Simulation summary

formula & space group & system & functional & remark & result \\
\hline
Ag15InSn4 & P4/mmm & neutral In interstitial, 40-atom cell, from the pure elements & DFT (PBEsol) & doubtful: the cell, or its vacuum, may be too small for this result & formation energy 2.47 eV \\
Lu$_{2}$Au$_{2}$In & P4/mbm & - & rMS-RPBEl & doubtful & electronic DOS in a window of about ±0.2 eV centered on the Fermi energy 0.540 states/eV per atom \\
FeZrF6 & Fm-3m & - & DFT (PBEsol) & - & electronic DOS in a window of about ±0.4 eV centered on the Fermi energy 0.502 states/eV per atom; near-E$_{F}$ spin polarization -100 %; highest spin magnetic moment among all atomic sites 3.562 μB \\
Hf$_{3}$TaS$_{2}$Se$_{6}$ & P2/m & sheet, 1 ML & rVV10 & - & formation enthalpy -1.12 eV per atom \\